Within r²SCAN molecular dynamics, one impact of a neutral 50 eV Ar atom on pristine monoclinic HfO$_2$($\bar{1}$11) (incident at 75° from the normal, on a line that passes 1.67 Å from Hf 0.9 Å below the top and 1.94 Å from O 0.4 Å below the top, slab at 0 K) (remark: not checked against measurements; one trajectory, not a mean) is found to have a final number of broken substrate bonds of 0.00.
One impact of a neutral 25 eV Ar atom on β-Si3N4(0001) with 6.0 F and 6.0 NH per nm² (incident along the normal, aimed at a point 0.1 Å from the highest Si atom, on a line that passes 0.93 Å from F 1.1 Å above the top and 0.10 Å from Si 0.1 Å below the top, slab at 0 K) was studied in r²SCAN molecular dynamics (remark: not checked against measurements; one trajectory, not a mean), where its final number of broken substrate bonds equals 0.00.
Within r²SCAN molecular dynamics, one impact of a neutral 25 eV He atom on Si(100)-(2×1), with one H on each dimer atom (incident along the normal, aimed at a point 0.1 Å from the highest Si atom, on a line that passes 0.58 Å from H 1.4 Å above the top and 0.10 Å from Si at the top, slab at 0 K) (remark: not checked against measurements; a longer run might end differently; one trajectory, not a mean) is found to have a broken-bond count in the slab among the atoms that remain, after relaxation of 1 and a number of bonds newly made in the slab between the atoms left, after relaxation of 1.
One impact of a neutral 25 eV Ar atom on amorphous SiO2 with 4.1 Si-CH3 per nm² (incident along the normal, aimed at a point 0.1 Å from the highest Si atom, on a line that passes 1.28 Å from H 1.7 Å above the top and 1.40 Å from C 0.8 Å above the top, slab at 0 K) was studied in r²SCAN molecular dynamics (remark: not checked against measurements; one trajectory, not a mean; a learned potential made the glass), where its broken-bond count in the slab among the atoms that remain, after relaxation equals 0.00 and its number of bonds newly made in the slab between the atoms left, after relaxation equals 0.00.
Within r²SCAN molecular dynamics, one impact of a neutral 25 eV Kr atom on adsorbate-free Cu(111) (incident along the normal, on a line that passes 0.71 Å from Cu at the top and 1.90 Å from Cu at the top, slab at 0 K) (remark: not checked against measurements; one trajectory, not a mean) is found to have a final number of broken substrate bonds of 0.00.
Within r²SCAN molecular dynamics, one impact of a neutral 5 eV H atom on ML WSe$_2$ (incident along the normal, on a line that passes 0.51 Å from Se at the top and 1.48 Å from W 1.7 Å below the top, slab at 0 K) (remark: not checked against measurements; one trajectory, not a mean) is found to have a final number of broken substrate bonds of 0.00.